Computed values

transition-state theory on rev-vdW-DF2//r2SCAN+rVV10 predicts that H2 adsorbed on a full inhibitor layer of trimethoxy(propyl)silane (bound by Si(nPr)(OMe)3 → SiC5H13O2* + CH2O* + ½ H2; 2.0 per nm²) on pristine W(110) (in-plane cell area 1.48 nm², pressure of the gas 10 Pa) (remark: r2SCAN+rVV10 missed its lab check on layers' densities and losses; the reference surface relaxed to a lower form) has a lg θeq for molecular adsorption at 250 °C, with no reactions considered of -6.8.
rev-vdW-DF2 predicts that adsorbed N2H4 on Mo(110) with preadsorbed F at 10.7 atoms/nm² (surface cell area 1.12 nm²) (remark: the layer has a lower arrangement that the search missed) has a d(N_ads–Mo_surf), shortest of 2.26 Å, a N–H bond distance in the adsorbate of 1.03 Å and a N–N bond length in the adsorbate of 1.46 Å.
ωB97M-V/SMD//B3LYP-D4 predicts that Si(NH2)(OH)2-N(SiH3)2 (silicon nitride cluster model) + H2O at the first intermediate of H3PO4-assisted Si-N cleavage in aqueous solution (3 further explicit waters, etchant at 1 mol/L, associative path; at this point: adduct) has a Si–N(leaving group) Wiberg bond index of 0.70, an IAO net charge q(Si) of the central atom of 1.81 e and a charge of the departing N atom in the intrinsic atomic orbital basis of -1.34 e.
r2SCAN+rVV10 gives isolated Bi atom on defective free-standing ML 1H-MoS2 (one V_S, upper S sublayer) (remark: this method missed its lab check) an Eb at the lowest-energy site, relative to the free atom (positive = bound) of 2.92 eV, an energy at the penetration transition state, referenced to the free atom of 5.52 eV, a most favourable site energy per Bi atom relative to bulk Bi of -0.37 eV, an energy of the penetration transition state referenced to bulk Bi of 8.07 eV, a ΔE_min (ref. adatom on pristine sheet) of -2.59 eV and a transition-state energy for passing through the sheet, relative to an adatom on the pristine sheet of 5.85 eV.
HSE06 predicts that wurtzite-type Al0.75Sc0.25N with boron substituted on 12.5% of the cation sites (zero external stress, random alloy modelled by one Al30Sc12B6N48 SQS, no domain walls) (remark: the same calculation in r2SCAN+rVV10 missed its lab check) has a d33 of 20.4 pm/V, a d31 of -7.2 pm/V, a d15 of -2.0 pm/V and a thin-film piezoelectric coefficient d33,f along c, substrate-clamped of 12.29 pm/V.
LDA predicts that vacancy-compensated antipolar Pbca-ZrO2 (3.12 cation% Ga, 3.12 cation% Sc, 1.56% of O sites vacant) (unstressed, disorder represented by a single Zr30GaScO63 quasirandom cell) (remark: not checked against measurements) has an energy referenced to the polar Pca21 structure of -6.8 meV per formula unit.
rev-vdW-DF2//r2SCAN+rVV10 predicts that the removal of one surface atom as SiCl4(g) on bare buckled-dimer Si(100), p(2×2) cell, following HCl adsorption to 5.1 × 10¹⁴ molecules cm⁻² (1.18 nm² surface cell) (remark: not checked against measurements; a rebuilt layer, which a real surface needn't reach; an upper bound) has a removal energy of the most easily removed site found, with surface species providing any ligands of 3.79 eV.
r2SCAN+rVV10 predicts that the 2D heterojunction of monolayer ZrSe2 and polar α-In2Se3-structured monolayer In2S3 (1×1 ZrSe2 overlayer on the sixfold side of a 1×1 polar layer strained to match it, polarization directed away from the overlayer) (remark: not checked against measurements) has an interlayer E_bind of 17.16 meV Å⁻², a vertical distance between the nearest atomic planes of adjacent layers of 3.030 Å and an electron transfer to ZrSe2 from the polar layer of -1.85 ×10¹² cm⁻².
r2SCAN+rVV10 predicts that a shorted thin-film capacitor of wurtzite-structured Al0.67Sc0.33N(0001) with Ti-terminated TiN(111) as top and bottom electrodes (8 cation planes thick, ordered alloy with zigzag chains of the rarer cation, rock-salt TiN strained to fit the film, abrupt single-domain model, with 2/3 N added for each outermost cation at its top interface, polarized toward the top interface) (remark: not checked against measurements; the electrode is strained by up to 5.6%) has an E⊥ in the film (normal to the film plane, negative if opposing P) of 6.5 MV/cm.
LC-ωPBE-D3(BJ)/SMD//B3LYP-D4 predicts that the aqueous cleavage of the Si-N bond of SiH-NH at a corner of the cage Si4(NH)6, whose other corners bear H (a cluster model of silicon nitride) by HF with H3O⁺ (3 further explicit waters, etchant at 1 mol/L, its parts already together, an alternative to the lowest path found, direct path with no adduct) (remark: this method missed its lab check; ωB97M-V's Si-N barriers are far below those from measured etch rates) has a Gibbs free energy of activation ΔG‡ at 25 °C for the greatest climb from the reactants or any previously reached minimum of 0.4 kJ mol⁻¹.
RPBE//rev-vdW-DF2 gives the transformation of surface-bound MoO2(NH)Cl into surface-bound MoO2(HCl)N on the Mo/N-terminated (001) facet of β-phase Mo2N (remark: this method puts whole depositions too far uphill; the program warned about an electronic state) a reaction energy for separately adsorbed reactants and products of 1.94 eV.
r2SCAN+rVV10 gives an F atom (in F3S, which has no bond to the surface; bonded to S; one of 3 alike) of reacted SF6 (split into F3S (with no bond to the surface) and 3 × F (on Ru)) on Ru(0001) with a quarter monolayer of atomic oxygen adsorbed at hcp hollows in a (2×2) arrangement (0.99 nm⁻² coverage) (remark: other products may be lower) a bond length d(F-S) of 1.57 Å and a height z (z = 0 at the top heavy atom of the adsorbate-free surface) of 3.0 Å.
ωB97M-V//r2SCAN+rVV10 predicts that the reaction [C4H7O2]* + HfCl4 → Cl* + [C4H7O2]HfCl3 at a full inhibitor layer of butanoic acid (bound by nPrCOOH + OH* → C4H7O2* + H2O; 3.4 per nm²) on amorphous SiO2 with 4.1 OH/nm² (1.45 nm² supercell) (remark: not checked against measurements; an unconfirmed saddle; one patch of a glass that a learned potential made; the slab has a lower form) has an energy of the transition state with respect to the separated reactants of -0.30 eV and an ETS − EIS, with the adsorbed state as initial state (IS) of 1.48 eV.
r2SCAN on r2SCAN+rVV10 geometries gives a C atom (bonded to 3 H and O) of intact adsorbed MeOH on bare Si0.5Ge0.5(100), with buckled dimers (p(2×2)) (coverage 0.82 per nm²) (remark: one random arrangement of the alloy; less sure, as electrons probably drifted into a level that the hole pulls down) a Bader charge on core-ionised C, counting the hole's positive charge of -0.68 e and an adsorbate Bader electron gain in the core-hole state (overstates charge transfer) of 0.29.
r²SCAN predicts that W substituting for Ir at the Σ3 (111)[1-10] symmetric tilt grain boundary in IrAl with the CsCl structure (one segregated atom for every 0.62 nm² of boundary) (remark: not checked against measurements; the fracture surfaces are metastable) has a Rice-Wang strengthening energy per solute atom (positive = strengthening, negative = embrittling), solute left at its as-cleaved site of 0.15 eV, a ΔW_sep per unit area, no solute redistribution after cleavage of 0.04 J m-2 and an E_seg^FS (substitutional in bulk IrAl → as-cleaved surface site, negative = bound) of 0.52 eV.
r²SCAN gives Ge on Ga's site next to a vacancy of O in beta-Ga2O3 (C2/m) (charge +1, on the O site with 3 Ga at 1.84 to 1.94 Å and the Ga site with 4 O at 1.84 to 1.87 Å) (remark: such values missed their lab check) an initial-state O 1s core-level binding energy shift relative to the pristine crystal for an atom 3.0 Å from the defect center (higher value of 2 inequivalent site types at that distance) of 0.54 eV, an initial-state ΔBE(O 1s) vs. defect-free crystal (single atom at r = 3.1 Å from defect center) of 0.35 eV, an initial-state ΔBE(O 1s) vs. defect-free crystal (single atom at r = 3.4 Å from defect center) of 0.58 eV, an O 1s binding energy shift from the defect-free crystal in the initial-state approximation, for one atom 3.6 Å from the defect centre (lower value of 2 site types at this distance) of 0.33 eV and an initial-state O 1s core-level binding energy shift relative to the pristine crystal for an atom 3.6 Å from the defect center (higher value of 2 inequivalent site types at that distance) of 0.49 eV.
r2SCAN+rVV10 gives MoSe2 (4 layers, stacked AbA BcB CaC AbA) (stacking notation starts at the bottom, capitals mark anions) (remark: not checked against measurements) a VBM at Γ relative to the vacuum level above of -5.307 eV, a contribution of layer 1 from the bottom to the valence band maximum of 4 %, a contribution of layer 2 from the bottom to the valence band maximum of 27 %, a contribution of layer 3 from the bottom to the valence band maximum of 50 %, a contribution of layer 4 from the bottom to the valence band maximum of 19 % and a conduction band edge at a fraction 0.56 of the path from Γ to K with respect to the vacuum level above the slab of -4.191 eV.
r2SCAN+rVV10 gives the reaction Si-CH3 + HCl → Si-Cl + CH4 of one molecule with one Si-CH3 bond in amorphous organosilicate dielectric (SiCOH) containing one -CH3 group per silicon atom (simulated as Si22C22O33H66) (transition state for one representative 1.84 Å Si–C bond, attacked Si coordinated by 3 O and 1 C, leaving C by 3 H and 1 Si at 109°, 112° and 112° to that bond) (remark: the glass is a bond-switching model) an imaginary-mode wavenumber with the rest of the host held rigid of 218 cm⁻¹, a leaving-group distance d(Si–C_lg) at the attacked Si of 2.25 Å, a distance between the attacked Si and the Cl of the molecule of 2.72 Å, a separation of the migrating hydrogen from the molecule-derived chlorine of 1.89 Å and a C(leaving)–H(transferred) distance of 1.19 Å.
B2GP-PLYP-D3(BJ)//ωB97X-D3(BJ) gives gas-phase dissociative attachment (e + V(SH) → SH + V⁻) (remark: not checked against measurements) a thermochemical threshold at 0 K of 2.65 eV.
transition-state theory on optB88-vdW//r2SCAN+rVV10 gives the reaction [C6H5O]* + MoO2Cl2 → Cl* + [C6H5O]MoO2Cl at a full inhibitor layer of phenol (bound by phenol + OH* → C6H5O* + H2O; 3.6 per nm²) on amorphous Al2O3 with 7.2 OH/nm² (in-plane cell area 1.11 nm², pressure of the gas 10 Pa) (remark: not checked against measurements; from a constrained structure, not a true saddle; one patch of a glass that a learned potential made; the products lie above the transition state; the slab has a lower form; with estimated vibrations) a log10 of net reaction events per site per second at 250 °C, disregarding competing reactions of -2.1, a log10 of net reaction events per site per second at 400 °C, disregarding competing reactions of -1.8 and a log10 of net reaction events per site per second at 550 °C, disregarding competing reactions of -1.7.
r²SCAN gives a Ga atom (bonded to 4 O at 1.83 to 1.89 Å) in a-In–Ga–Zn–O with cation ratio In:Ga:Zn = 1:4:1 (defect-free, melt-quenched sample 1) (remark: such values missed their lab check; a learned potential made the glass) a ⁷¹Ga quadrupolar coupling constant C_Q of -20.3 MHz and an electric field gradient asymmetry parameter of 0.47.
LAK on r2SCAN geometries gives a Ga atom (bonded to 4 O; to 5 O without the defect; 3.94 Å from the defect) at interstitial H (charge -1; as a hydroxyl; nearest metals Ga at 2.3 Å, Zn at 2.5 Å, Ga at 2.8 Å, Zn at 2.8 Å and Ga at 2.9 Å) in amorphous In-Ga-Zn oxide (In:Ga:Zn = 1:3:2) (remark: such values missed their lab check; a learned potential made the glass; metals trap two of the electrons, and in HSE06 such forms are almost never as stable as charge +1) a ⁷¹Ga quadrupolar coupling constant C_Q of -27.1 MHz.
DD-RSH-CAM gives a K-for-Hf substitution (K(Hf)) in baddeleyite-type hafnium(IV) oxide an ε(1+/0) − Ev of 1.18 eV, an Ec − ε(1+/0) of 5.61 eV, an ε(0/1-) − Ev of 2.06 eV, an Ec − ε(0/1-) of 4.72 eV, an ε(1-/3-) − Ev of 2.38 eV and an Ec − ε(1-/3-) of 4.40 eV.
r2SCAN+rVV10 gives one Rh adatom on freestanding intact graphene with the in-plane lattice expanded by 6% biaxially (at the site where it adsorbs) a q_Bader(Rh) of 0.39 e, a Hirshfeld moment on Rh of 0.86 μB, a total magnetization of 1 μB and a shortest Rh–C interatomic distance of 2.26 Å.